Task: estimate the r2SCAN result for Cu at the Rh/TaN coincidence phase boundary, (111) plane of Rh against the N-terminated (0001) plane of WC-type TaN (1 solute per 1.00 nm², 16:13 surface unit cell match, twist angle 13.9°, TaN strain 1.5% and 1.5%) (remark: not checked against measurements; an idealized interface, with no sites tried inside the TaN).
Answer: energy change on moving the solute from a substitutional site in bulk Rh to the most stable segregation site -0.55 eV

Q: What does r2SCAN give for interfacial Ta in the Rh(111)/N-TiN(111) coincidence interface (N-terminated TiN) (substitutional on Rh (1.0 Å from the interface plane, one solute per 1.00 nm²), 16:13 commensurate cells, misorientation 13.9°, TiN strains -0.4% and -0.4%) (remark: not checked against measurements; an idealized interface, with no sites tried inside the TiN)?
A: The segregation energy relative to a substitutional site in bulk Rh (negative = favorable segregation) is -0.14 eV.

Q: What does PBEsol give for aluminum at the coincidence-lattice interface between the (111) face of Rh and the (0001) face of Ti (1.00 nm² of interface per solute atom, supercell with 16:13 surface cells, rotation angle 13.9°, in-plane strains in Ti of 1.6% and 1.6%) (remark: not checked against measurements; an idealized interface, with no sites tried inside the Ti)?
A: The energy change on moving the solute from a substitutional site in bulk Rh to the most stable segregation site is -0.03 eV.

Task: estimate the r2SCAN result for germanium at the Σ9 (221)[11̄0] symmetric tilt grain boundary in fcc rhodium (solute swapped for a Rh atom 1.7 Å from the plane of the boundary, one per 0.87 nm² of boundary area) (remark: this method missed its lab check).
Answer: segregation energy relative to a substitutional site in bulk Rh (negative = favorable segregation) -0.16 eV